hafnon (hafnium orthosilicate), P_Si-Y_Hf associate, charge -1, spin 1/2, about C1 symmetry, nucleus: Hf with 8 O at 2.08 to 2.28 Å, 3.45 Å from the atom with the most spin / r²SCAN on HSE06 geometries (remark: this charge is never the stable one) / net spin on the atom (in its Voronoi cell) 0.007 electrons
bare m-HfO2(-111) surface, surface Hf atom (bonded to 6 O, and to I of the adsorbate; 1.4 Å below the adsorbate-free surface's top heavy atom; one of 4 alike) beside reacted TiI4 (split into I3Ti (on Hf and O) and I (on Hf)), at a coverage of 0.76/nm² / PBEsol ΔSCF on r²SCAN+rVV10 geometries (remark: its lab check passed, but had no case like this; other products may be lower; less sure for a transition metal in a compound) / core-level Hf 4f7/2 binding-energy shift (relative to the substrate's own line) 0.13 eV
gaseous SnMe3(CH2tBu), name: trimethyl(neopentyl)tin / G0W0@ωB97X-D3(BJ)//ωB97X-D3(BJ) (remark: not checked against measurements) / binding energy of occupied level 8 (counted from the highest, with levels of like energy grouped) 14.2 eV / binding energy of occupied level 9 (counted from the highest, with levels of like energy grouped) 14.6 eV / binding energy of occupied level 10 (counted from the highest, with levels of like energy grouped) 15.3 eV / binding energy of occupied level 11 (counted from the highest, with levels of like energy grouped) 15.4 eV / binding energy of occupied level 12 (counted from the highest, with levels of like energy grouped) 17.8 eV / binding energy of occupied level 13 (counted from the highest, with levels of like energy grouped) 21.6 eV
the reaction TaCl5* → TaCl4* + Cl* on Si-terminated TaSi2(10-12) precovered with 13.8 H per nm², 1.53 nm² cell / rev-vdW-DF2 (remark: the surface itself rearranges) / Ta-Cl distance in the transition state (breaking bond) 3.85 Å / magnitude of the transition state's imaginary frequency (rigid slab) 13 cm-1 / net Bader charge on the adsorbate in the transition state -0.47 e / zero-point correction to the forward barrier 0.00 eV
ZrO2 (polar orthorhombic, Pca2_1) with Mg on 3.12% of cation sites and O-site vacancies of which 1.56% of O sites are compensating and 1.56% uncompensated, zero stress, single Zr31MgO62 SQS cell, homogeneous polarization switching with polar and spacer layers interchanged / DFT (PBEsol) (remark: the same calculation in r2SCAN+rVV10 missed its lab check; real films switch at far lower fields) / intrinsic coercive field from the path's steepest slope (forward) 8.8 MV/cm / intrinsic coercive field from the path's steepest slope (backward) 4.2 MV/cm
Zn substituting for one Sc atom at a depth of 4.8 Å in Sc-terminated ScSi(010), lattice parameters c < a < b / r²SCAN+rVV10 on rescaled rev-vdW-DF2 geometries (remark: the same calculation in rev-vdW-DF2 missed its lab check on pure metals) / substitution energy (Zn taken from solid Zn, Sc returned to solid Sc) 2.91 eV
monoclinic ZrO2 (P21/c), N on O's site next to interstitial F, charge -1, spin 1/2, on the O site with 3 Zr at a mean 2.09 Å, about C1 symmetry, nucleus: O with 3 Zr at 2.05 to 2.11 Å, 2.45 Å from the atom with the most spin / hybrid DFT (HSE06) (remark: this charge is never the stable one) / principal ¹⁷O hyperfine value (smallest in size) -18.7 MHz / principal ¹⁷O hyperfine value (middle in size) -19.1 MHz / principal ¹⁷O hyperfine value (largest in size) -53.9 MHz / core-polarization part of the isotropic ¹⁷O hyperfine coupling 9.55 MHz
polar orthorhombic (Pca21) ZrO2 with Y on 3.12% of the cation sites and H on 1.56% of the anion sites, stress-free, one quasi-random Zr31YO63H cell / hybrid DFT (HSE06) (remark: not checked against measurements) / calculated band gap (counting any defect levels) 5.52 eV
α-cristobalite SiO2(101) with 4.9 single silanols per nm², band of the symmetric C-H stretch of CH3 bonded to N (2 modes per cell) at the reacting site after the step O-HfCl3* + Me2NNH2 → O-HfCl2(NHNMe2)* + HCl (earlier: HfCl4 binds at O-H and loses Cl as HCl), 1.6 nm² cell / rev-vdW-DF2 (remark: such values missed their lab check in r2SCAN+rVV10; the product may have lower forms) / harmonic wavenumber (intensity-weighted mean) 2913 cm-1
aqueous cleavage of the Si-O bond of SiF-O at a corner of the prism Si6O9, on the edge between its two triangles, whose other corners bear H (a cluster model of SiO2) by HF2⁻, 3 additional explicit water molecules, 1 M etchant, associative mechanism / ωB97M-V/C-PCM//B3LYP-D4 (remark: this method missed its lab check; in ωB97M-V/SMD it lies below a neighboring minimum, so is no barrier from that side) / Gibbs energy of the third transition state relative to the separated reactants (H transfer, 25 °C) 16.3 kJ/mol
α-PdCl2(110) surface, reaction Pd(PEt3)* + 2 Cl* → Pd vacancy + PdCl2(PEt3)(g) at a top Pd atom (originally bonded to 4 Cl), 1.55 nm² slab cell / RPBE//r²SCAN+rVV10 (remark: not checked against measurements) / desorption energy of the etch product 0.47 eV
aqueous oxidation of the Si-Si bond of SiH2-SiH2 in the ring SiH2(SiH2)4 (a cluster model of amorphous silicon) by H2O2, multistep oxidation in 1 M etchant with 3 extra explicit solvent waters / ωB97M-V/SMD//B3LYP-D4 (remark: this method missed its lab check) / Gibbs energy of the reactant complex relative to the separated reactants (25 °C) 26.7 kJ/mol / Gibbs energy of the intermediate relative to the separated reactants (adduct, 25 °C) 100.5 kJ/mol / Gibbs energy of the second transition state relative to the separated reactants (Si-O forms, Si-Si breaks, O-O breaks and H transfer, 25 °C) 131.7 kJ/mol / Gibbs energy of the product complex relative to the separated reactants (25 °C) -464.7 kJ/mol
a-InGaZnO (In:Ga:Zn = 2:1:2), O atom (bonded to 1 In, 1 Ga and 2 Zn; 3.02 Å from the defect) at an O vacancy (charge 0; the missing O was bonded to 2 In and 1 Ga; nearest metals In at 1.5 Å, In at 2.0 Å, Ga at 2.1 Å, Ga at 3.2 Å and Zn at 3.4 Å) / DFT (r2SCAN) (remark: not checked against measurements; a learned potential made the glass; with the core hole its sign may differ) / initial-state O 1s binding-energy shift (relative to its element's mean in the defect-free film) 0.37 eV / initial-state O 1s binding-energy shift (relative to the same atom without the defect) -0.12 eV
interstitial H in amorphous In-Al oxide (In:Al = 2:1), mean over sites / HISS + transition-state theory with r²SCAN prefactors (remark: a learned potential made the glass; not checked against measurements) / log10 of the lowest-barrier hop's rate per second (charge +1, the proton moves to another O, at 100 °C) 3.7 / log10 of the lowest-barrier hop's rate per second (charge +1, the proton moves to another O, at 250 °C) 6.2 / log10 of the lowest-barrier hop's rate per second (charge +1, the proton moves to another O, at 400 °C) 7.6
clean Mo(110), surface Mo atom (bonded to 10 Mo, and to 2 C of the adsorbate; level with the adsorbate-free surface's top heavy atom) beside intact adsorbed CoCp2, at a coverage of 0.89/nm² / PBEsol ΔSCF on r²SCAN+rVV10 geometries (remark: its lab check passed, but had no case like this; partly dissociated, with a bond stretched by over 18%) / core-level Mo 3d5/2 binding energy (from the Fermi level, calibrated to one measured line) 227.75 eV / core-level Mo 3d5/2 binding-energy shift (relative to the substrate's own line) -0.15 eV
Nb at the coincidence interface of Cu(111) with N-terminated TiN(111), one solute atom per 0.66 nm², matched at 4:3 surface cells, rotated by 30°, TiN strained by -2.4% and -2.4% / RPBE (remark: not checked against measurements; an idealized interface, with no sites tried inside the TiN; may depend strongly on the coverage; the two sides sheared, so it depends on the coverage) / segregation energy from a substitutional site in bulk Cu (negative if bound) (most stable site) -2.53 eV
amorphous Ga2O3, O atom (bonded to 3 Ga; 2.28 Å from the defect) at interstitial H (charge -1; as H on metal; nearest metals Ga at 1.6 Å, Ga at 1.8 Å, Ga at 2.8 Å, Ga at 2.8 Å and Ga at 3.0 Å) / DFT (r2SCAN) (remark: not checked against measurements; a learned potential made the glass; usually not the lowest form at this charge; includes a lasting rearrangement of the glass; without the cell's charged background, about 0.2 eV higher per unit of positive charge; with the core hole its sign may differ) / initial-state O 1s binding-energy shift (relative to its element's mean in the defect-free film) -0.75 eV / initial-state O 1s binding-energy shift (relative to the same atom without the defect) -0.16 eV
SiCl2F2 bound to the Si-terminated (210) face of HfSi (unit cell with b < c < a) / optB88-vdW//rev-vdW-DF2 (remark: the same calculation in rev-vdW-DF2 missed its lab check on binding energies) / harmonic free energy of adsorption at 10 Pa (200 °C) 0.60 eV / harmonic free energy of adsorption at 10 Pa (300 °C) 0.84 eV / harmonic free energy of adsorption at 10 Pa (400 °C) 1.07 eV
hydroxylated Al2O3(0001) of the α phase, with 5.1 terminal and 5.1 bridging OH groups per nm², reaction O-H* + InMe3 → O-InMe2* + CH4 (first ligand exchange), A_cell = 1.37 nm² / transition-state theory on r²SCAN+rVV10 (remark: this method missed its lab check on barriers) / log10 of the rate constant of crossing the barrier in s⁻¹ (from the adsorbed state, 400 °C) 9.3
wurtzite aluminum nitride, Ca_Al-Ge_Al associate, lowest-energy configuration for each charge state / DFT (r2SCAN) (remark: not checked against measurements) / transition level above valence band (+1/0) 0.25 eV / pressure coefficient of the transition level's height above the valence band (+1/0) 1 meV/GPa / pressure coefficient of the transition level's depth below the conduction band (+1/0) 41 meV/GPa
beta-silicon nitride, Ti_Si-V_N associate, nitrogen site having 3 silicon neighbours, mean distance 1.73 Å, excess of spin-up over spin-down worth 0 μB at charge +3 and 1 μB at charge +2, charge +2 relaxed to a metastable form / DFT (r2SCAN) (remark: it has rearranged away from the named sites; one charge is never the lowest (negative U); such values missed their lab check) / emission width at 0 K (electron capture at charge +3) 0.49 eV
a-InGaZnO (In:Ga:Zn = 2:1:1), In atom (bonded to 6 O at 2.08 to 2.28 Å), quenched structure 8, no defects / HSE06 on r²SCAN geometries (remark: such values missed their lab check, which had only other elements; a learned potential made the glass) / quadrupole coupling C_Q of ¹¹⁵In 111 MHz
a-InZnO (In:Zn = 2:1), In atom (neighbours O at 2.02, 2.04, 2.29, 2.30 and 2.31 Å; nearest metal Zn at 3.11 Å; 5.12 Å from the defect) at an O vacancy with one H 2.7 Å away (charge 0; as H on metal; the missing O was bonded to 3 In; the metals nearest to the vacant site are In at 1.7 Å, Zn at 2.4 Å, In at 2.5 Å, Zn at 2.5 Å and Zn at 3.2 Å) / DFT (r2SCAN) (remark: not checked against measurements; a learned potential made the glass; the structure isn't a minimum in HSE06; it may ionize in a larger cell; this method's Ga and In couplings were 30 to 70% too small in two measured radicals; the isotropic part lacks core polarization; this form is never the stable one in HSE06) / isotropic ¹¹⁵In hyperfine coupling 24.3 MHz / principal ¹¹⁵In hyperfine value (smallest in size) 23.9 MHz / principal ¹¹⁵In hyperfine value (middle in size) 24.0 MHz / principal ¹¹⁵In hyperfine value (largest in size) 25.0 MHz
the product complex of the gas-phase ligand exchange Hf(CH3O)4 + AlCl3 → Hf(CH3O)3Cl + Al(CH3O)Cl2, singlet / ωB97X-D3(BJ) / Al-O distance (bond that the reaction forms) 1.78 Å / Al-O Mayer bond order (bond that the reaction forms) 0.76